Computed values

Formula	Case	Theory	Remark	Result
HfSiO₄ (amorphous)	reaction Hf-O + NH3 → Hf-NH2 + H-O of one molecule with one Hf-O bond, at one 2.07 Å bond picked as typical, with the attacked Hf bonded to 6 O, and the leaving O to 1 Si and 2 Hf at angles of 100° and 141° to the bond	r2SCAN+rVV10	a learned potential made the glass	calculated Γ-point band gap of the cell before the molecule is introduced 4.64 eV; calculated cell bandgap at the Γ point with the molecule adjacent, prior to reaction 4.66 eV
Y₂O₃ (amorphous)	reaction Y-O + HF → Y-F + H-O of one molecule with one Y-O bond, at one 2.25 Å bond picked as typical, with the attacked Y bonded to 6 O, and the leaving O to 4 Y at angles of 97°, 100° and 149° to the bond	PBE0-D3(BJ) on r2SCAN+rVV10 geometries	a learned potential made the glass	calculated Γ-point band gap of the cell before the molecule is introduced 6.05 eV
hydrogenated amorphous SiC with 42 atomic percent hydrogen (simulated as Si₄₀C₄₄H₆₀)	reaction Si-C + HF → Si-F + H-C of one molecule with one Si-C bond, at one 1.91 Å bond picked for a low product, with the attacked Si bonded to 1 H and 3 C, and the leaving C to 1 H and 3 Si at angles of 101°, 103° and 131° to the bond	PBE0-D3(BJ) on r2SCAN+rVV10 geometries	the glass is a bond-switching model	calculated Γ-point band gap of the cell before the molecule is introduced 4.47 eV; calculated cell bandgap at the Γ point with the molecule adjacent, prior to reaction 4.48 eV; calculated transition-state band gap at Γ 4.45 eV; calculated Eg(Γ) of the product cell 4.46 eV
amorphous hydrogenated silicon carbonitride (a-SiCN:H) containing 39 at.% hydrogen (Si₃₆N₂₂C₂₈H₅₄ model)	reaction Si-CH3 + H2S → Si-SH + CH4 of one molecule with one Si-CH3 bond, at one 1.86 Å bond picked as typical, with the attacked Si bonded to 2 N and 2 C, and the leaving C to 3 H and 1 Si at angles of 110°, 111° and 112° to the bond	PBE0-D3(BJ) on r2SCAN+rVV10 geometries	the glass is a bond-switching model	calculated Γ-point band gap of the cell before the molecule is introduced 5.39 eV; calculated cell bandgap at the Γ point with the molecule adjacent, prior to reaction 5.41 eV; calculated transition-state band gap at Γ 5.24 eV; calculated Eg(Γ) of the product cell 5.48 eV
HfO₂ (amorphous)	reaction Hf-O + H2 → Hf-H + H-O of one molecule with one Hf-O bond, at one 2 Å bond picked as typical, with the attacked Hf bonded to 5 O, and the leaving O to 4 Hf at angles of 102°, 108° and 123° to the bond	PBE0-D3(BJ) on r2SCAN+rVV10 geometries	a learned potential made the glass	calculated Γ-point band gap of the cell before the molecule is introduced 6.11 eV; calculated cell bandgap at the Γ point with the molecule adjacent, prior to reaction 6.15 eV
AlN (amorphous)	reaction Al-N + HBr → Al-Br + H-N of one molecule with one Al-N bond, at one 1.9 Å bond picked as typical, with the attacked Al bonded to 4 N, and the leaving N to 4 Al at angles of 112°, 116° and 121° to the bond	r2SCAN+rVV10	a learned potential made the glass; the molecule falls apart with no barrier; the attacked bond doesn't fully break	calculated Eg(Γ) of the product cell 2.19 eV
silicon-rich hydrogenated amorphous silicon nitride (SiN:H) with 13% H (modelled as Si52N56H16)	reaction Si-N + H2 → Si-H + H-N of one molecule with one Si-N bond, at one 1.79 Å bond picked for a low product, with the attacked Si bonded to 3 N and 1 Si, and the leaving N to 3 Si at angles of 111° and 128° to the bond	PBE0-D3(BJ) on r2SCAN+rVV10 geometries	the glass is a bond-switching model	calculated Γ-point band gap of the cell before the molecule is introduced 4.08 eV; calculated cell bandgap at the Γ point with the molecule adjacent, prior to reaction 4.07 eV; calculated transition-state band gap at Γ 4.07 eV; calculated Eg(Γ) of the product cell 3.97 eV
phosphosilicate glass (P/Si molar ratio 0.125, simulated as Si₃₂P₄O₇₄)	reaction P-O + NH3 → P-NH2 + H-O of one molecule with one P-O bond, at one 1.57 Å bond picked as typical, with the attacked P bonded to 4 O, and the leaving O to 1 P and 1 Si at an angle of 134° to the bond	r2SCAN+rVV10	the glass is a bond-switching model	calculated Γ-point band gap of the cell before the molecule is introduced 5.77 eV; calculated cell bandgap at the Γ point with the molecule adjacent, prior to reaction 4.80 eV; calculated Eg(Γ) of the product cell 5.51 eV
amorphous SiOCN with 11% H (modelled as Si40O40N18C10H14)	reaction Si-N + NH3 → Si-NH2 + H-N of one molecule with one Si-N bond, at one 1.77 Å bond picked as typical, with the attacked Si bonded to 1 O and 3 N, and the leaving N to 3 Si at angles of 119° and 122° to the bond	PBE0-D3(BJ) on r2SCAN+rVV10 geometries	the glass is a bond-switching model	calculated Γ-point band gap of the cell before the molecule is introduced 6.46 eV; calculated cell bandgap at the Γ point with the molecule adjacent, prior to reaction 6.54 eV; calculated Eg(Γ) of the product cell 6.26 eV
porous organosilica glass (SiCOH) with Me/Si = 2/3 (simulation cell: Si₂₇C₁₈O₄₅H₅₄)	reaction Si-CH3 + NH3 → Si-NH2 + CH4 of one molecule with one Si-CH3 bond, at one 1.84 Å bond picked as typical, with the attacked Si bonded to 3 O and 1 C, and the leaving C to 3 H and 1 Si at angles of 109°, 111° and 112° to the bond	PBE0-D3(BJ) on r2SCAN+rVV10 geometries	the glass is a bond-switching model	calculated Γ-point band gap of the cell before the molecule is introduced 7.70 eV; calculated cell bandgap at the Γ point with the molecule adjacent, prior to reaction 6.83 eV; calculated transition-state band gap at Γ 5.52 eV; calculated Eg(Γ) of the product cell 6.96 eV
Si₃N₄ (amorphous)	reaction Si-N + NH3 → Si-NH2 + H-N of one molecule with one Si-N bond, at one 1.74 Å bond picked as typical, with the attacked Si bonded to 4 N, and the leaving N to 3 Si at angles of 109° and 130° to the bond	PBE0-D3(BJ) on r2SCAN+rVV10 geometries	a learned potential made the glass	calculated Γ-point band gap of the cell before the molecule is introduced 4.89 eV; calculated cell bandgap at the Γ point with the molecule adjacent, prior to reaction 4.83 eV
amorphous silicon nitride with 20 at.% incorporated H (SiN:H, simulated as Si₄₄N₆₂H₂₆)	reaction Si-H + CH3OH → Si-OCH3 + H2 of one molecule with one Si-H bond, at one 1.47 Å bond picked as typical, with the attacked Si bonded to H at 1.47, N at 1.69, N at 1.70 and N at 1.71 Å, and the leaving H to 1 Si	PBE0-D3(BJ) on r2SCAN+rVV10 geometries	the glass is a bond-switching model	calculated Γ-point band gap of the cell before the molecule is introduced 5.20 eV; calculated cell bandgap at the Γ point with the molecule adjacent, prior to reaction 5.19 eV; calculated transition-state band gap at Γ 5.24 eV; calculated Eg(Γ) of the product cell 5.25 eV
HfAl₂O₅ (amorphous)	reaction Al-O + HF → Al-F + H-O of one molecule with one Al-O bond, at one 1.88 Å bond picked for a low product, with the attacked Al bonded to 6 O, and the leaving O to 3 Al at angles of 89° and 120° to the bond	r2SCAN+rVV10	a learned potential made the glass	calculated Γ-point band gap of the cell before the molecule is introduced 4.72 eV
organosilicate glass (SiCOH) with one methyl group to each Si (modelled as Si22C22O33H66)	reaction Si-CH3 + HCl → Si-Cl + CH4 of one molecule with one Si-CH3 bond, at one 1.85 Å bond picked for a low product, with the attacked Si bonded to 2 O and 2 C, and the leaving C to 3 H and 1 Si at angles of 110°, 111° and 112° to the bond	PBE0-D3(BJ) on r2SCAN+rVV10 geometries	the glass is a bond-switching model	calculated Γ-point band gap of the cell before the molecule is introduced 7.66 eV; calculated cell bandgap at the Γ point with the molecule adjacent, prior to reaction 7.66 eV; calculated transition-state band gap at Γ 6.40 eV; calculated Eg(Γ) of the product cell 7.65 eV
Si₄O₅N₂ (amorphous)	reaction Si-O + H2O → Si-OH + H-O of one molecule with one Si-O bond, at one 1.67 Å bond picked for a low product, with the attacked Si bonded to 3 O and 1 N, and the leaving O to 2 Si at an angle of 91° to the bond	PBE0-D3(BJ) on r2SCAN+rVV10 geometries	a learned potential made the glass	calculated Γ-point band gap of the cell before the molecule is introduced 6.07 eV; calculated cell bandgap at the Γ point with the molecule adjacent, prior to reaction 6.18 eV; calculated Eg(Γ) of the product cell 6.17 eV
Hf₂Si₂O₅N₂ (amorphous)	reaction Hf-N + HF → Hf-F + H-N of one molecule with one Hf-N bond, at one 2 Å bond picked as typical, with the attacked Hf bonded to 5 O and 1 N, and the leaving N to 2 Si and 1 Hf at angles of 100° and 139° to the bond	r2SCAN+rVV10	a learned potential made the glass; the molecule splits at another bond first; the attacked bond doesn't fully break	calculated Eg(Γ) of the product cell 3.56 eV
amorphous Nb2O5	reaction Nb-O + H2O → Nb-OH + H-O of one molecule with one Nb-O bond, at one 3.99 Å bond picked for a low transition state, with the attacked Nb bonded to 6 O, and the leaving O to 2 Nb at angles of 55° and 167° to the bond	PBE0-D3(BJ) on r2SCAN+rVV10 geometries	a learned potential made the glass; the molecule splits at another bond first; the attacked bond doesn't fully break	calculated Eg(Γ) of the product cell 4.89 eV
compacted SiO₂ glass	reaction Si-O + H2O → Si-OH + H-O of one molecule with one Si-O bond, at one 1.62 Å bond picked as typical, with the attacked Si bonded to 4 O, and the leaving O to 2 Si at an angle of 137° to the bond	PBE0-D3(BJ) on r2SCAN+rVV10 geometries	the glass is a bond-switching model	calculated Γ-point band gap of the cell before the molecule is introduced 8.19 eV; calculated cell bandgap at the Γ point with the molecule adjacent, prior to reaction 7.69 eV
amorphous TiO2	reaction Ti-O + H2 → Ti-H + H-O of one molecule with one Ti-O bond, at one 1.87 Å bond picked for a low transition state, with the attacked Ti bonded to 5 O, and the leaving O to 3 Ti at angles of 101° and 124° to the bond	PBE0-D3(BJ) on r2SCAN+rVV10 geometries	a learned potential made the glass	calculated Γ-point band gap of the cell before the molecule is introduced 4.96 eV; calculated cell bandgap at the Γ point with the molecule adjacent, prior to reaction 4.94 eV
non-crystalline SiO₂ with 1 mol of OH per 6 mol of Si (simulation cell Si₃₆O₇₅H₆)	reaction Si-OH + HF → Si-F + H2O of one molecule with one Si-OH bond, at one 1.62 Å bond picked for a low transition state, with the attacked Si bonded to 4 O, and the leaving O to 1 H and 1 Si at an angle of 122° to the bond	PBE0-D3(BJ) on r2SCAN+rVV10 geometries	the glass is a bond-switching model	calculated Γ-point band gap of the cell before the molecule is introduced 8.28 eV; calculated cell bandgap at the Γ point with the molecule adjacent, prior to reaction 8.27 eV; calculated Eg(Γ) of the product cell 8.30 eV
silicon oxycarbide (amorphous, 9 at% C, 0 at% H, model formula Si₄₂C₁₀O₆₄)	reaction Si-O + HCl → Si-Cl + H-O of one molecule with one Si-O bond, at one 1.67 Å bond picked as typical, with the attacked Si bonded to 3 O and 1 C, and the leaving O to 2 Si at an angle of 131° to the bond	PBE0-D3(BJ) on r2SCAN+rVV10 geometries	the glass is a bond-switching model	calculated Γ-point band gap of the cell before the molecule is introduced 6.71 eV; calculated cell bandgap at the Γ point with the molecule adjacent, prior to reaction 6.78 eV; calculated transition-state band gap at Γ 6.21 eV; calculated Eg(Γ) of the product cell 6.70 eV
hydrogenated amorphous silicon carbonitride (SiCN:H) with 21% H (modelled as Si46N32C26H28)	reaction Si-H + NH3 → Si-NH2 + H2 of one molecule with one Si-H bond, at one 1.49 Å bond picked for a low transition state, with the attacked Si bonded to 1 H and 3 C, and the leaving H to 1 Si	PBE0-D3(BJ) on r2SCAN+rVV10 geometries	the glass is a bond-switching model; this glass's gap and easiest reactions may be those of defects; the highest of 2 saddles	calculated transition-state band gap at Γ 4.30 eV
amorphous Si₄₀O₇₀ cell representing SiOₓ at x = 1.75	reaction Si-O + NH3 → Si-NH2 + H-O of one molecule with one Si-O bond, at one 1.63 Å bond picked for a low product, with the attacked Si bonded to 4 O, and the leaving O to 2 Si at an angle of 139° to the bond	PBE0-D3(BJ) on r2SCAN+rVV10 geometries	the glass is a bond-switching model	calculated Γ-point band gap of the cell before the molecule is introduced 6.37 eV; calculated cell bandgap at the Γ point with the molecule adjacent, prior to reaction 6.16 eV; calculated transition-state band gap at Γ 6.13 eV; calculated Eg(Γ) of the product cell 6.36 eV
amorphous Si2N2O	reaction Si-O + HBr → Si-Br + H-O of one molecule with one Si-O bond, at one 1.62 Å bond picked for a low transition state, with the attacked Si bonded to 2 O and 2 N, and the leaving O to 2 Si at an angle of 120° to the bond	PBE0-D3(BJ) on r2SCAN+rVV10 geometries	a learned potential made the glass; the attacked bond doesn't fully break	calculated Eg(Γ) of the product cell 4.88 eV
amorphous SiBCN with 8% H (modelled as Si28B24N54C8H10)	reaction Si-C + H2 → Si-H + H-C of one molecule with one Si-C bond, at one 1.82 Å bond picked for a low transition state, with the attacked Si bonded to 3 N and 1 C, and the leaving C to 1 B and 2 Si at angles of 106° and 133° to the bond	r2SCAN+rVV10	the glass is a bond-switching model; this glass's gap and easiest reactions may be those of defects; the attacked bond doesn't fully break	calculated transition-state band gap at Γ 2.34 eV; calculated Eg(Γ) of the product cell 2.69 eV
Al₂O₃ (amorphous)	reaction Al-O + HBr → Al-Br + H-O of one molecule with one Al-O bond, at one 1.72 Å bond picked for a low product, with the attacked Al bonded to 4 O, and the leaving O to 3 Al at angles of 127° and 148° to the bond	PBE0-D3(BJ) on r2SCAN+rVV10 geometries	a learned potential made the glass; the molecule falls apart with no barrier; the attacked bond doesn't fully break	calculated Eg(Γ) of the product cell 5.80 eV
Zn₂SiO₄ (amorphous)	reaction Zn-O + H2O → Zn-OH + H-O of one molecule with one Zn-O bond, at one 1.9 Å bond picked as typical, with the attacked Zn bonded to 4 O, and the leaving O to 1 Si and 2 Zn at angles of 113° and 119° to the bond	PBE0-D3(BJ) on r2SCAN+rVV10 geometries	a learned potential made the glass	calculated Γ-point band gap of the cell before the molecule is introduced 4.85 eV; calculated cell bandgap at the Γ point with the molecule adjacent, prior to reaction 4.64 eV
organosilicate glass (SiCOH) with one methyl group to three Si (modelled as Si30C10O55H30)	reaction Si-CH3 + HF → Si-F + CH4 of one molecule with one Si-CH3 bond, at one 1.83 Å bond picked for a low transition state, with the attacked Si bonded to 3 O and 1 C, and the leaving C to 3 H and 1 Si at angles of 109°, 111° and 113° to the bond	PBE0-D3(BJ) on r2SCAN+rVV10 geometries	the glass is a bond-switching model	calculated Γ-point band gap of the cell before the molecule is introduced 8.08 eV; calculated cell bandgap at the Γ point with the molecule adjacent, prior to reaction 8.06 eV; calculated transition-state band gap at Γ 8.10 eV; calculated Eg(Γ) of the product cell 8.02 eV
InGaZnO₄ (amorphous)	reaction Zn-O + H2O → Zn-OH + H-O of one molecule with one Zn-O bond, at one 1.99 Å bond picked for a low product, with the attacked Zn bonded to 4 O, and the leaving O to 1 Ga, 1 Zn and 1 In at angles of 100° and 116° to the bond	PBE0-D3(BJ) on r2SCAN+rVV10 geometries	a learned potential made the glass; the molecule falls apart with no barrier	calculated Eg(Γ) of the product cell 3.41 eV
LaAlO₃ (amorphous)	reaction La-O + HF → La-F + H-O of one molecule with one La-O bond, at one 2.22 Å bond picked for a low product, with the attacked La bonded to 6 O, and the leaving O to 3 La at angles of 118° and 127° to the bond	PBE0-D3(BJ) on r2SCAN+rVV10 geometries	a learned potential made the glass; the molecule falls apart with no barrier; the attacked bond doesn't fully break	calculated Eg(Γ) of the product cell 6.15 eV
fluorosilicate glass (SiOF) with 7% F (modelled as Si36F8O68)	reaction Si-F + H2O → Si-OH + HF of one molecule with one Si-F bond, at one 1.59 Å bond picked for a low transition state, with the attacked Si bonded to 1 F and 3 O, and the leaving F to 1 Si	PBE0-D3(BJ) on r2SCAN+rVV10 geometries	the glass is a bond-switching model	calculated Γ-point band gap of the cell before the molecule is introduced 8.41 eV; calculated cell bandgap at the Γ point with the molecule adjacent, prior to reaction 7.97 eV; calculated transition-state band gap at Γ 8.38 eV; calculated Eg(Γ) of the product cell 8.38 eV